Computed values

## Y₄NiSe₃ (space group Cmmm, No. 65)
r²SCAN results
Y 4d projected DOS at the Fermi level (states/eV per Y atom): 0.73
Ni 3d projected DOS at the Fermi level (states/eV per Ni atom): 0.37
Se 4p projected DOS at the Fermi level (states/eV per Se atom): 0.061

## HfNi₄Au (space group F-43m, No. 216)
r²SCAN results
calculated band gap E_g: 0.00 eV

## NaPbCuF₆ (space group P312, No. 149)
r²SCAN results
m*_DOS (electrons): 8.0 m_e
effective density of states in the conduction band at 300 K: 5.7e+20 cm^-3
energy difference from the first conduction band to the next with the same spin: 0.08 eV
hole eff. mass: 2.0 m_e
hole DOS effective mass: 5.5 m_e
N_V (300 K): 3.2e+20 cm^-3

## YMg₃Au₂ (space group Pmc2₁, No. 26)
r²SCAN results
Y 4d orbital occupancy per atom: 2.4
mean energy of the filled yttrium 4d states measured from the Fermi level: -2.29 eV
Au 5d orbital occupancy per atom: 9.7
mean energy of the filled gold 5d states measured from the Fermi level: -5.23 eV

## La₂GaTe (space group P4/mmm, No. 123)
r2SCAN+rVV10 results
Bader volume averaged over La sites: 25.7 Å³
Bader volume averaged over Ga sites: 37.5 Å³
Bader volume averaged over Te sites: 40.8 Å³

## RbK(NH₂)₂ (space group Pm, No. 6)
HSE06 results
calculated band gap E_g: 3.49 eV

## Ni5Cu2Sn (space group I4/mmm)
r²SCAN results
heat of formation: -0.02 eV atom⁻¹

## Ni₃IrGa₄ (space group I4/mmm, No. 139)
r²SCAN results
calculated band gap E_g: 0.00 eV

## Li₂YZrF₈ (space group I-4, No. 82)
r²SCAN results
J_s: 0.084 T

## Hf₅RuZn₄ (space group P4/mmm, No. 123)
r²SCAN results
ε″ (interband, 0.5 eV): 39
ε″ (interband, 0.75 eV): 32
ε″ (interband, 1 eV): 32
ε″ (interband, 1.25 eV): 27
ε″ (interband, 1.5 eV): 28
ε″ (interband, 2 eV): 28

## DyCo₂B₂ (space group I4/mmm, No. 139)
r²SCAN results
free-carrier plasma frequency: 4.39 eV
RMS Fermi velocity: 5.55 ×10⁵ m/s
ρ·λ: 14.4 ×10⁻¹⁶ Ω m²
ω_p,min: 3.91 eV
plasma frequency along the direction where it is highest: 5.21 eV
resistivity scaling figure of merit ρλ for the best axis: 9.88 ×10⁻¹⁶ Ω m²

## ZrTiGa (space group P63/mmc)
r²SCAN results
ε″ (interband, 3 eV): 14
ε″ (interband, 5 eV): 7.8